Simulation summary

Rb4K2CdP2Te [R-3m] by HSE06 → theoretical band gap 1.53 eV
CuSeS3 [P1, no. 1] by r2SCAN+rVV10 → density 3.51 g/cm³, energy above competing phases 121 meV/atom, cohesive energy 3.22 eV/atom, states at Fermi level 0.13 per eV per atom
Ni2LaNO5 [P-1, no. 2] by r2SCAN+U (remark: the magnetic order is undecided) → net moment 0.00 μB per atom
Zn5Zr [P6/mmm, no. 191] by r²SCAN → energy of formation -0.19 eV per atom
RuPtCu2O5 [P2/m, no. 10] by r²SCAN → volume 11.2 Å³ per atom
RbBe2BO3F2 [R32, no. 155] by r²SCAN → shear modulus 39 GPa, Young's modulus 96 GPa
CuHf2Si3 [Amm2, no. 38] by r²SCAN → theoretical band gap 0.00 eV
MgV2Pd2 [I4/mmm], double counting: fixed, bands: r2scan, kelvin: 600 by r2SCAN+DMFT at 600 K with a fixed double counting → magnetic ions' share of the states at the poorer edge of the gap by DMFT, taken as 0 if there is no gap or a wide band sets it 0.00 %
MoSi2N4 [R3m, no. 160] by r2SCAN+rVV10 → net moment 0.00 μB per atom
ZrB2P2 [P-6m2, no. 187] by r²SCAN → shear modulus 95 GPa, Young's modulus 235 GPa
HfBaSe3 [Pnma, no. 62] by a fit to the RPA's screening (on r2SCAN's bands) → inverse range of the screening 1.24 Å⁻¹
Sr4Ca2PbSnO2 [Cmmm] by r2SCAN+rVV10 → density 5.14 g/cm³, energy above competing phases 27 meV/atom, cohesive energy 4.18 eV/atom, states at Fermi level 0.01 per eV per atom
Pr2B4O8ICl [P-1, no. 2] by HSE06 (remark: 4f levels left out) → theoretical least direct gap 3.94 eV
YCaPTe [R3m, no. 160] by HSE06 → theoretical least direct gap 2.20 eV, theoretical band gap with spin-orbit coupling 0.80 eV
Pt3CTe [I4/mmm, no. 139] by r2SCAN+rVV10 → volume 17.2 Å³ per atom
GaZn2SbN4 [I-4m2, no. 119] by r2SCAN+rVV10 → density 7.58 g/cm³, energy above competing phases 306 meV/atom, cohesive energy 3.46 eV/atom, states at Fermi level 0.05 per eV per atom
Mn2NiZn [Fm-3m] by r²SCAN → shear modulus 56 GPa, Young's modulus 146 GPa
Sr4CuO5 [I-4] by r²SCAN → largest atomic moment 0.59 μB, magnetisation 0.00 T, lead of parallel spins over the best other order -1 meV per magnetic atom
Ru2Sc2Ba5O13 [Cmcm, no. 63] by HSE06 → theoretical band gap 2.22 eV
GaZn2MgN3 [R3m, no. 160] by HSE06 → theoretical band gap 1.33 eV
Ca2GaC2N5 [R3m, no. 160] by r²SCAN → volume 13.4 Å³ per atom
SbS2 [C2/m, no. 12] by r2SCAN+rVV10 → density 4.30 g/cm³, energy above competing phases 7 meV/atom, cohesive energy 3.24 eV/atom
NiLa2O4 [Cmce, no. 64] by r2SCAN+U → shear modulus 70 GPa, Young's modulus 181 GPa
VTi2Li2N5 [Cmc21, no. 36] by r²SCAN → volume 10.7 Å³ per atom
Mn4ZnO5 (10-10) surface [P63mc, no. 186] by r2SCAN+U → surface energy 1.03 J/m²
OsTa2C (10-11) surface [P63/mmc, no. 194] by r²SCAN → work function 4.59 eV
Be4LiP3 [R-3m, no. 166] by r²SCAN → theoretical band gap 1.10 eV
AuNa2As [Cmcm, no. 63] by HSE06 → theoretical band gap 0.69 eV
NbZrSi2 [P4/mbm, no. 127] by r²SCAN → net moment 0.00 μB per atom
Ga3Sr2Si4 [P21/m, no. 11] by r²SCAN → density 4.18 g/cm³, energy above competing phases 79 meV/atom, cohesive energy 3.75 eV/atom, states at Fermi level 0.12 per eV per atom
PbRbCl3 [Cmcm, no. 63] by r2SCAN+rVV10 → shear modulus 9 GPa, Young's modulus 23 GPa
BNH3F3 [R3m] by GW (G0W0 from r2SCAN) → theoretical band gap 12.57 eV